Calculated properties

compound & space group & case & method & remark & result \\
\hline
PdSi (palladium silicide) & No. 62 & 0.2 at% Si above stoichiometry & RPBE + dilute-defect thermodynamics & the same calculation in r2SCAN missed its lab check on diffusion in compounds; a lower path may exist & effective activation energy at 300 °C of diffusion by the Pd vacancy, formation plus migration (along c) 2.15 eV; effective activation energy at 300 °C of diffusion by the Pd antisite-vacancy pair, formation plus migration (along c) 5.37 eV; effective activation energy at 300 °C of diffusion by the Si antisite-vacancy pair, formation plus migration (along c) 1.87 eV; effective activation energy at 300 °C of diffusion by the divacancy, formation plus migration (along c) 2.20 eV \\
Pd2Si & P-62m & 0.2 at.% excess Si & PBEsol + dilute-defect thermodynamics & the same calculation in r2SCAN missed its lab check on diffusion in compounds; the crystal distorts easily, so it may depend on the cell & effective activation energy at 300 °C of diffusion by the Pd vacancy, formation plus migration (in the basal plane) 1.88 eV; effective activation energy at 300 °C of diffusion by the Pd interstitial, formation plus migration (in the basal plane) 1.45 eV \\